Calculated properties

Formula & Case & Method & Remark & G_rel of the product complex (25 °C, reference: infinitely separated reactants) [kJ/mol] \\
\hline
H3PO4 attack on an AlCl2(H2O)-AsH2 cluster representing AlAs with Al–As bond rupture in aqueous medium & 3 further explicit waters, etchant at 1 mol/L, a path on which the metal first binds the new group & r2SCAN-D4/SMD//B3LYP-D4 & this method missed its lab check; includes the metal's uptake of water; the metal may hold too few waters & -113.2 \\
H3O⁺-promoted hydrolysis of the Si–O bond in the Al silicate model cluster SiF3-OAl(OH)2(H2O) in water & 3 further explicit waters, etchant at 1 mol/L, associative path & r2SCAN-D4/SMD//B3LYP-D4 & this method missed its lab check; includes the metal's uptake of water; the metal may hold too few waters; forms with a further bridge, which can be much lower, were left out & -5.8 \\
H3PO4-mediated hydrolysis of the Si-O bond in the Si(C2H5)(OH)2-OSiH3 cluster (low-k film or silane monolayer model) in aqueous solution & 3 further explicit waters, etchant at 1 mol/L, associative path & r2SCAN-D4/SMD//B3LYP-D4 & this method missed its lab check & 29.6 \\
Sn-O bond-breaking step in the wet etch of SnF3-OSi(OH)3 (cluster model of Sn silicate) by aqueous H2O2 (O-O bond retained) & 3 further explicit waters, etchant at 1 mol/L, a path on which the metal first binds the new group & ωB97M-V/SMD//B3LYP-D4 & this method missed its lab check; includes the metal's uptake of water; the metal may hold too few waters; forms with a further bridge, which can be much lower, were left out & -94.9 \\
the aqueous cleavage of the Hf-O bond of Hf(OH)2F-OHf(OH)3 (a cluster model of HfO2) by H3PO4 & 3 further explicit waters, etchant at 1 mol/L, a path on which the metal first binds the new group & PBE0-D3(BJ)/SMD//B3LYP-D4 & this method missed its lab check; includes the metal's uptake of water; the metal may hold too few waters; forms with a further bridge, which can be much lower, were left out & -108.9 \\
aqueous cleavage of the Zn-O bond of Zn(OH)(H2O)2-OSn(OH)3 (a cluster model of an oxide of In, Ga, Zn or Sn, such as IGZO or ITO) by HF with H3O⁺ & 3 further explicit waters, etchant at 1 mol/L, its parts already together, a path on which the metal first binds the new group & r2SCAN-D4/SMD//B3LYP-D4 & this method missed its lab check; includes the metal's uptake of water; the metal may hold too few waters; forms with a further bridge, which can be much lower, were left out & -147.1 \\
aqueous cleavage of the Si-O bond of Si-OH at a corner of the cage Si4O6, whose other corners bear H (a cluster model of SiO2) by HF & 3 further explicit waters, etchant at 1 mol/L, associative path & LC-ωPBE-D3(BJ)/SMD//B3LYP-D4 & this method missed its lab check & 33.9 \\
OH⁻-mediated Si–Ge bond scission in the SiGe model cluster Si(OH)F2-GeH3 in water & 3 further explicit waters, etchant at 1 mol/L, associative path & ωB97M-V/SMD//B3LYP-D4 & this method missed its lab check & -149.4 \\
aqueous Sn-O scission with H2O2 as the etching species (no O-O cleavage, Sn(OH)2F-OSn(OH)3 cluster for SnO2) & 3 further explicit waters, etchant at 1 mol/L, a path on which the metal first binds the new group & ωB97M-V/C-PCM//B3LYP-D4 & this method missed its lab check; includes the metal's uptake of water; the metal may hold too few waters; forms with a further bridge, which can be much lower, were left out & -61.0 \\
aqueous cleavage of the Si-H bond of SiH(NH2)2-H (a cluster model of hydrogen-rich nitride or polysilazane) by HF & 3 further explicit waters, etchant at 1 mol/L, associative path & LC-ωPBE-D3(BJ)/SMD//B3LYP-D4 & this method missed its lab check & -156.7 \\
the aqueous cleavage of the Si-O bond of SiF3-OSiH3 (a cluster model of SiO2) by acid hydrolysis with H3O⁺ & 4 further explicit waters, etchant at 1 mol/L, associative path & ωB97M-V/C-PCM//B3LYP-D4 & this method missed its lab check; probably too high, as the hydronium must stay beside the bond & 55.2 \\
Ge-Ge bond-breaking attack of HF2⁻(aq) on the GeH2(GeH3)-GeH3 cluster model of germanium & 4 further explicit waters, etchant at 1 mol/L, direct path with no adduct & ωB97M-V/C-PCM//B3LYP-D4 & this method missed its lab check; a structure keeps a stray imaginary mode & 34.8 \\